DFT results

- Mo5Ta (No. 10), uniaxial [100] strain of -1%: PBEsol (remark: doubtful: it relaxed to a cell whose proportions differ from the given one's by over 8%) calculated band gap 0.0 eV
- ZnTiZr (No. 129): MACE-MPA-0 (machine-learned potential) lowest optical phonon at the zone centre (negative if imaginary) 85.83 cm⁻¹
- AlCo2Ge2 (No. 164): r2SCAN density of states within about 0.2 eV of the Fermi level 0.375 states/eV per atom, Drude plasma energy (mean over directions) 4.106 eV, Drude plasma energy (in the basal plane) 4.381 eV, Drude plasma energy (along c) 3.491 eV, resistivity times mean free path, ρλ (mean over directions) 15.30 10⁻¹⁶ Ω m², resistivity times mean free path, ρλ (in the basal plane) 13.37 10⁻¹⁶ Ω m²
- Fe2LaC2 (No. 139), +3% equibiaxial strain in (001): MS1 volume 13 Å³ per atom
- ordered Hf0.5Zr1.5P (No. 107): r2SCAN calculated band gap 0.0 eV
- RhPt3 (No. 187), same cell size and shape as Pt3Au: HSEsol net magnetic moment 0.8 μB per atom
- TiBaLi2O4 (No. 121), uniaxial [001] strain of +1.5%: r2SCAN static dielectric constant 11
- cubic double perovskite WZnBa2O6: r2SCAN calculated band gap 3.4 eV
- IrMoNb2 (No. 225): r2SCAN volume 16 Å³ per atom
- KRb2CsH4 (No. 123): rev-vdW-DF2 (remark: doubtful: the cell and its end members may not have kept one structure) energy of mixing from Rb3KH4 and Cs3KH4 in the Pm-3m structure 17.52 meV/atom
- Sn2Be2PAs3 (No. 5): HSE06 formation energy -0.3 eV per atom
- HfSrO3 (No. 63), +3% equibiaxial strain in (001): PBEsol (remark: without LO-TO splitting) highest zone-center phonon frequency 726 cm⁻¹
- scheelite-type WCaO4, P = 6 GPa: r2SCAN lowest optical phonon at the zone centre (negative if imaginary) 82.28 cm⁻¹
- CuSe (No. 59), same cell size and shape as CuTe: LAK density of states within about 0.2 eV of the Fermi level 0.617 states/eV per atom
- ZnRb2Cl2Br2 (No. 139): MACE-MPA-0 (machine-learned potential) formation energy -1.6 eV per atom
- Ag3K2RbSb2 (No. 166): PBEsol (remark: doubtful) static dielectric constant 13
- Al3Zn2CuY3 (No. 189): r2SCAN resistivity from phonons at 300 K (in the basal plane) 83.06 μΩ cm, resistivity from phonons at 300 K (along c) 45.60 μΩ cm, electron-phonon coupling constant λ 0.442, electrons' mean free path at 300 K 4.475 nm
- La3As2Te (No. 71): HSE06 (remark: without LO-TO splitting) highest zone-center phonon frequency 174 cm⁻¹
- PdCs2ClBr3 (No. 38): r2SCAN+SOC volume 41 Å³ per atom
- ZrS2 (No. 166): TM calculated smallest direct gap 1.659 eV
- W2Mn3CoGa2 (I4mm): PBEsol (remark: doubtful: the cell and its end members may not have kept one structure) energy of mixing from WCo2Ga and WMn2Ga in the P4/mmm structure -4.795 meV/atom
- KRbCs2S2 (No. 115): PBEsol formation energy -1.0 eV per atom
- Cu5Ni (No. 187): r2SCAN+rVV10 calculated band gap 0.0 eV
- PbSe (No. 194): r2SCAN bulk modulus 50 GPa [expt.: PbSe (Fm-3m): bulk modulus 54.1 GPa (298 K)]
- SnNbBa2O6 (No. 225): r2SCAN density of states within about 0.2 eV of the Fermi level 0.174 states/eV per atom
- CaBiO2I (Cmcm): MACE-MPA-0 (machine-learned potential) shear modulus (Hill average) 16.26 GPa, Young's modulus (Hill average) 43.43 GPa, Poisson's ratio (Hill average) 0.335, longitudinal speed of sound in a polycrystal 3.276 km/s, transverse speed of sound in a polycrystal 1.631 km/s, elastic Debye temperature 194.0 K
- Sn4SSeTe2 (No. 160), +3.6% equibiaxial strain in (11-20): mBJ (remark: doubtful: the cells may differ in a second way, such as a distortion that only some of them made, so their differences needn't come from the stated change) calculated smallest direct gap 0.581 eV
- Sr2GeO4 (I4/mmm), +2% biaxial strain in the (001) plane: PBEsol lowest optical phonon at the zone centre (negative if imaginary) 118.5 cm⁻¹, mean electronic relative permittivity 4.109, long-wavelength refractive index (mean over directions) 2.027, birefringence (extraordinary less ordinary index) -0.015
- Be2LiGaSe4 (I-42m): r2SCAN calculated band gap 2.9 eV
- SnNi4Ag (No. 216): HSE06 lowest optical phonon at the zone centre (negative if imaginary) 82.50 cm⁻¹
- NbSr2O4 (No. 139), P = 20 GPa: MACE-MPA-0 (machine-learned potential) volume 13 Å³ per atom
- Mn2LaSb2 (No. 164): HSE06 volume 27 Å³ per atom